Calculated properties

pre-reactive complex for the protonolysis reaction Ga(OH)2F + H2O → Ga(OH)3 + HF in the gas phase, singlet spin state; r²SCAN-D4//ωB97X-D3(BJ) (remark: not checked against measurements); H_rel (298 K, separated reactants as zero) -81.3 kJ mol⁻¹
Mg/Ta(110), single adatom at a close-packed step; transition-state theory on RPBE with PBEsol's prefactor (remark: the same calculation in r2SCAN+rVV10 missed its lab check on barriers; only a scale, as the barrier is under 3 kT); hopping rate per path along the step edge, at its foot, at 400 °C 2.3e+11 s⁻¹
the aqueous oxidation of the Si-C bond of Si(OSiH3)(OH)2-CH3 (a cluster model of a low-k organosilicate) by H2SO5, 3 further explicit waters, etchant at 1 mol/L, its parts already together, multistep oxidation; PBE0-D3(BJ)/SMD//B3LYP-D4 (remark: this method missed its lab check; the change with temperature is unreliable); lg(k/s⁻¹) per bond from Eyring theory at 80 °C and c(preassociated etchant) = 1 mol/L -8.3; lg(k/s⁻¹) per bond from Eyring theory at 130 °C and c(preassociated etchant) = 1 mol/L -6.8
monoclinic ZrO2 (P21/c), defect pair of Ga incorporated on the Zr sublattice and Hf incorporated on the Zr sublattice (Ga_Zr–Hf_Zr), charge 0, spin 1/2, about C1 symmetry, nucleus: O with 1 Ga at 1.91 Å and 2 Zr at 2.03 to 2.15 Å, 2.74 Å from the atom with the most spin; PBEsol on HSE06 geometries (remark: a lower, rearranged state exists); ¹⁷O hyperfine coupling (Axx + Ayy + Azz)/3 -3.64 MHz; electron–nuclear dipolar coupling constant T for ¹⁷O (A∥ = A_iso + 2T) -8.36 MHz; ¹⁷O nuclear quadrupole coupling e²Qq/h -1.84 MHz; Voronoi atomic spin population ρ 0.052 electrons
interstitial Si near the interface of SiO2 on Si(001) (model 3), bonded to 4 Si (charge +2) or 4 Si (charge -1), 5.4 Å into Si from interface 1; HSE06 (remark: one site in one model; its depth differs with its charge; this method missed its lab check); isotropic Si-29 hyperfine coupling constant of the atom with the largest spin density, charge state +1 -50.9 MHz
CCHCHCHCC on the Al/Ru-terminated (110) surface of RuAl; rev-vdW-DF2; net adsorbate charge (Bader partitioning of the electron density) -1.31 e; ΔWF on adsorption, 1.01 nm² per adsorbate -0.50 eV; harmonic ν_max of the adsorbate 3088 1/cm
the reaction CH3CH(CH3)OH* → CH3CH(CH2)OH* + H* on Mo(110) precovered with 8.0 Cl per nm², 1.12 nm² cell; harmonic transition-state theory on rev-vdW-DF2 (remark: this method missed its lab check on clean surfaces' barriers; the barrier may be too high, as the path starts above the reactants' lowest state; the layer rearranges into a higher form than its reference, and a lower one may exist; may be too fast, as any rise to the separated fragments isn't counted); log10(sr) at 300 °C, with sr the reactive sticking coefficient without blocking by the layer -14.5
wurtzite AlN (P63mc), defect pair of B incorporated on the Al sublattice and Ge incorporated on the Al sublattice (B_Al–Ge_Al), charge 0, spin 1/2, about C1 symmetry, nucleus: N with 3 Al at 1.85 to 1.89 Å and 1 Ge at 2.03 Å, 2.03 Å from the atom with the most spin; DD-PBE0 on HSE06 geometries (remark: this charge is never the stable one); isotropic hyperfine parameter A_iso of ¹⁴N 82.1 MHz; nitrogen-14 anisotropic hyperfine parameter (A∥ − a)/2 7.81 MHz; quadrupolar coupling constant CQ for nitrogen-14 1.44 MHz; Voronoi atomic spin population ρ 0.177 electrons